DFT results

- Ge, Ti at an interstitial site, at the measured lattice, charge +1, spin 3/2, about Td symmetry, nucleus: Ge with 4 Ge at 2.44 to 2.45 Å, 4.71 Å from the atom with the most spin, mean of 12 alike: HSE06 (remark: the isotropic part lacks core polarization) principal HFCC A(⁷³Ge), smallest in magnitude -0.35 MHz, germanium-73 hyperfine tensor eigenvalue with the middle absolute value -0.43 MHz, ⁷³Ge A-tensor eigenvalue of largest magnitude -0.50 MHz